Calculated properties

When the point defect Au_i^{0} in Au3In4 intermetallic (C2/m) (supercell of 28 atoms) is calculated with HISS, the density of states within about 0.4 eV of the Fermi level is 0.283 states/eV per atom.

We ran r²SCAN+D3(BJ)-ATM on the point defect Vac_Y^{0} (13-fold site) in a sheet of Y2OBr2 (supercell of 20 atoms) (remark: doubtful) and found that its work function is 4.2 eV.

We ran r²SCAN on CaNi2 intermetallic (P63/mmc) and found that its volume is 15 Å³/atom.

We ran PBEsol on a (110)-oriented film of cobalt zinc silicide (Co2ZnSi) (around 11 Å in thickness, indices relative to the ordered structure's axes) and found that its lattice constant a is 3.806 Å, its lattice constant b is 5.959 Å, its mean distance to the nearest neighbour is 2.346 Å and its height between the outermost atoms is 9.764 Å.

We ran TM on chromium(II) bromide (P42/mnm) and found that its largest spin moment on one atom is 3.745 μB.

We ran PBEsol on the point defect Fe_Ga (site 2 of 2) in scandium gallium aluminum nitride (Sc3Ga2Al3N8) (P3m1) (1 in every 6 substituted) and found that its net spin moment of the cell is 5 μB and its largest spin moment on one atom is 3.579 μB.

We ran PBEsol on MgYRh intermetallic (Pnma) and found that its bulk modulus is 88 GPa.

When a (001)-oriented film of Co2Ag2Cu intermetallic (slab thickness of about 11 Å, indexed in the ordered cell, Ag atoms nearest the surface replaced with Ni) is calculated with PBEsol, the work function is 4.8 eV.

When the point defect Vac_Ga^{0} (next to 1 In, 1 P and 2 Sb) in In3Ga3P4Sb2 (P1) (36-atom simulation cell, with respect to the elemental phases) is calculated with r²SCAN, the defect formation energy is 2.2 eV.

We ran r²SCAN+D3(BJ) on Al2Ga4SeS5 (Cm) and found that its hole mass (harmonic mean over directions) is 0.501 m_e.

We ran LDA on the (010) face of In3Al2NP4 (Cm) (7.8 Å thick film) (remark: doubtful: it includes the strain energy of another functional's geometry) and found that its surface energy is 0.9 J/m2.

We ran r²SCAN on the point defect Zr_Hf in hafnium silver sulfide (HfAg3S4) (P-43m) (1 in every 4 substituted) and found that its substitution energy is 0.0 eV.

We ran SevenNet-l3i5 (machine-learned potential) on CsZnCdBO3Cl2 (R3) and found that its shear modulus (Hill average) is 9.84 GPa, its Young's modulus (Hill average) is 25.93 GPa, its highest zone-centre vibration of the computed cell is 1188 cm⁻¹, its energy of mixing from CsZn2BO3Cl2 and CsCd2BO3Cl2 in the R32 structure is -2.881 meV/atom, its Poisson's ratio (Hill average) is 0.318 and its longitudinal speed of sound in a polycrystal is 3.449 km/s.

When the (010) face of scandium phosphide (Sc3P2) (Pnma) (7.5 Å thick film) is calculated with r²SCAN+D3(BJ)-ATM, the calculated band gap is 0.0 eV.

When a (110)-oriented film of cobalt titanium selenide (CoTi2Se4) (roughly 10 Å in thickness, outermost Se sites occupied by S) is calculated with optPBE-vdW, the density of states within about 0.2 eV of the Fermi level is 0.562 states/eV per atom, the spin polarisation near the Fermi level is -22.42 % and the largest spin moment on one atom is 0.911 μB.

When the (101) face of silver selenide (Ag5Se4) (I4/m) (11.8 Å thick film) is calculated with HSE06 (remark: doubtful: it includes the strain energy of another functional's geometry), the surface energy is 0.1 J/m2.

When the point defect Al_Ga (next to 1 Ga, 1 S and 2 Te) in a sheet of Ga3TeSeS (16.7% Al doping) is calculated with MVS (remark: doubtful), the electron affinity is 3.5 eV.

When the point defect Nb_W (site 3 of 3) in tungsten rhenium selenide (W3ReSe8) (Pmm2) (1 in every 6 substituted) is calculated with GFN1-xTB (tight binding), the density of states within about 0.4 eV of the Fermi level is 0.324 states/eV per atom.

We ran PET-OMat-S (machine-learned potential) on magnesium rhodium carbide (Mg2Rh6C) (Fm-3m) (remark: without LO-TO splitting) and found that its top optical phonon is 551 cm-1.

When In substituting for Zn (next to 2 Pt and 1 Zn) in Y2PtZn3 (Pmm2) (1 in 24) is calculated with r²SCAN, the substitution energy is 0.2 eV.

When a sheet of GaAlSe3 (Cmc21) (3 layers) is calculated with TASK, the calculated smallest direct gap is 3.136 eV.

We ran r²SCAN on the point defect S_O (site 1 of 3) in lanthanum disilicate (C2/m) (1 in every 21 substituted) and found that its lattice constant a is 7.305 Å, its lattice constant b is 9.712 Å, its lattice constant c is 4.740 Å, its mean distance from the doped site to its nearest neighbour is 2.102 Å and its change in volume per atom is 1.731 %.

We ran r²SCAN+D3(BJ) on a sheet of BiIn3Sb2Te9 (Cm) (2 layers) and found that its calculated band gap is 0.4 eV.

When Ca4S3OCl4 (C2) is calculated with r²SCAN+D3(BJ), the volume is 22 Å³/atom.

We ran PBEsol on Y3RhNi intermetallic (P21/m) and found that its energy of formation is -0.5 eV/atom.

When the point defect Zn_Al (next to 9 Al and 3 Pt) in PtCu3Al3 intermetallic (R3m) (1 in every 12 substituted) is calculated with GAM, the density of states within about 0.4 eV of the Fermi level is 0.340 states/eV per atom.

When calcium indium gallium phosphide (Ca2InGaP2) (P4mm) is calculated with r²SCAN, the calculated band gap is 0.0 eV.

We ran r²SCAN on the point defect Bi_Ti in potassium titanium niobium oxide (K2TiNbO6) (P4mm) (1 in every 4 substituted) (remark: doubtful) and found that its density of states within about 0.4 eV of the Fermi level is 0.336 states/eV per atom and its net spin moment of the cell is 2.965 μB.

We ran HSE06 on the point defect Sn_Pb (6-fold site) in shandite-type Pd3Pb2Se2 (1 in every 8 substituted) (remark: doubtful: it includes the strain energy of another functional's geometry) and found that its substitution energy is 0.1 eV.

We ran SevenNet-0 (machine-learned potential) on BaCuSbTe3 (P21/m) and found that its shear modulus (Hill average) is 12.75 GPa, its Young's modulus (Hill average) is 33.49 GPa, its Poisson's ratio (Hill average) is 0.313, its longitudinal speed of sound in a polycrystal is 2.849 km/s, its transverse speed of sound in a polycrystal is 1.486 km/s and its elastic Debye temperature is 153.1 K.

When the point defect Ir_Sn in D019 Ti3Sn (P63/mmc) (1 in every 6 substituted) is calculated with r²SCAN, the lattice constant a is 5.812 Å, the lattice constant c is 4.785 Å, the mean distance from the doped site to its 12 nearest neighbours is 2.850 Å and the change in volume per atom is -1.871 %.

When the (101) face of Y4ScCu5 intermetallic (P4/mmm) (13.3 Å thick film) is calculated with HSE06, the density of states within about 0.2 eV of the Fermi level is 0.537 states/eV per atom.